DFT results

Compound, Symmetry, Functional, Result
tetragonal YCu₂Zn₄, I4/mmm, r2SCAN meta-GGA, principal component of the electric field gradient at the zinc site 2.80 ×10²¹ V/m²; quadrupole asymmetry parameter for zinc 0.50; size of the Zn NMR quadrupolar coupling CQ 8.27 MHz; frequency of the uppermost Zn NQR line 2.37 MHz
orthorhombic Rb₂TcF₇, Pmmn, r2SCAN shifted to the HSE06 gap, absorption threshold for vertical transitions at α = 1 μm⁻¹ 3.94 eV; theoretical offset of the absorption onset above the band gap 0.02 eV; absorption threshold for vertical transitions at α = 10 μm⁻¹ 6.49 eV; direct absorption coefficient at 589 nm 0.00 per μm; photovoltaic efficiency limit of a 0.5 μm film from direct optical transitions 0.0 %
orthorhombic Mg₆In₅, Cmmm, r2SCAN meta-GGA, formation energy from the elements -0.08 eV per atom
tetragonal Ti₂NbBi, P4/mmm, r2SCAN meta-GGA, unscreened Drude plasma energy 3.83 eV; smallest principal Drude plasma energy ħω_p 3.42 eV; ħω of the lowest plasmon 17.56 eV; solar absorptance of an opaque sample 43 %; T_vis of a 10 nm film 18 %; hyperbolic spectral bandwidth Δ(ħω) 0.00 eV
monoclinic YbMn₂SbO₆, P2₁/c, r2SCAN+U, distance to the convex hull 40 meV per atom; crystallographic density Dx 6.98 g/cm^3; formation energy with SOC -2.308 eV per atom
Ruddlesden–Popper Li₂CaTa₂O₇, Pnma, r2SCAN meta-GGA, E(VB) − E(VB−1) 0.00 eV
trigonal ordered MnI₁.₅Br₀.₅, P3m1, r2SCAN+U+rVV10, nearest-neighbour Mn–Br distance 2.75 angstrom; nearest-neighbour Mn–I distance 2.90 angstrom
monoclinic Sr₂YHfAs₄, P2/m, r2SCAN+rVV10, unscreened Drude plasma energy 2.78 eV; smallest principal Drude plasma energy ħω_p 2.19 eV; ħω of the lowest plasmon 15.35 eV; solar absorptance of an opaque sample 62 %; T_vis of a 10 nm film 44 %; hyperbolic spectral bandwidth Δ(ħω) 0.00 eV